DFT results

CsKAuAs (space group Ama2) by optB88-vdW → calculated direct band gap 1.200 eV
MgSnCl6 (space group R-3) by HSE06 → calculated direct band gap 3.674 eV, hole effective mass m_h* harmonically averaged over directions 1.070 m₀
LaInF6 (space group Fm-3m), +1% biaxial strain in the (001) plane by WC → calculated direct band gap 6.046 eV
CsLiGeF6 (space group P312), -3% biaxial strain in the (0001) plane by PBEsol → calculated direct band gap 6.334 eV